wurtzite AlN co-doped with Ca (16.7% of cation sites) and Hf (16.7% of cation sites), 0 GPa, Al$_{32}$Ca$_8$Hf$_8$N$_{48}$ quasirandom supercell, single configuration by LDA (remark: the same calculation in HSE06 missed its lab check) -> computed band gap (counting any defect levels) 1.74 eV
layered hexagonal Al$_{0.67}$Sc$_{0.33}$N alloyed with B (16.7% of the cation sublattice), flat layers imposed, epitaxial constraint: wurtzite-phase (0001), biaxial strain +2%, single quasirandom configuration, Al$_{24}$Sc$_{16}$B$_8$N$_{48}$ by HSE06 on r2SCAN+rVV10 geometries (remark: this method missed its lab check) -> computed band gap (counting any defect levels) 2.85 eV
anatase TiO2 with 1 Sb for Ti and 1 N for O in 8 formula units, lowest arrangement found, stress-free, space group Cm by PBEsol (remark: not checked against measurements) -> computed band gap 1.53 eV
wurtzite GaN with Zn on 6.25% of the cation sites and compensating vacancies on 2.08% of the N sites, stress-free, one quasi-random Ga45Zn3N47 cell, lowest unconstrained path found for polarization reversal in 48 formula units by HSE06 on r2SCAN+rVV10 geometries -> computed band gap (at the transition state) 1.91 eV
tetragonal (P42/nmc) HfO2 with Y on 12.5% of the cation sites and compensating vacancies on 3.12% of the O sites, with the dopants filling adjacent cation planes in turn, normal to the polar phase's a axis, Hf$_{28}$Y$_4$O$_{62}$ supercell, zero stress by HSE06 (remark: not checked against measurements; the tetragonal cell is distorted, and is tetragonal only on average) -> computed band gap (counting any defect levels) 6.00 eV
P21/c-phase HfO$_2$ doped with silicon (6.25% of cations) and containing uncompensated oxygen vacancies (1.56% of oxygen sites), 0 GPa, Hf$_{30}$Si$_2$O$_{63}$ quasirandom supercell, single configuration by r2SCAN (remark: not checked against measurements) -> computed band gap (counting any defect levels) 3.21 eV
PrScO$_3$ (hexagonal, 4H polytype), fully optimized at 0 GPa, P31c space group by HSE06 on r2SCAN+rVV10 geometries (remark: not checked against measurements; the 4H hexagonal cell's phonons weren't tested; 4f levels left out) -> computed band gap 5.54 eV
wurtzite AlN with Gd on 4.17% of the cation sites, stress-free, one quasi-random Al46Gd2N48 cell, uniform polarization reversal through the layered hexagonal structure by HSE06 on r2SCAN+rVV10 geometries (remark: 4f levels left out) -> computed band gap (at the transition state) 4.33 eV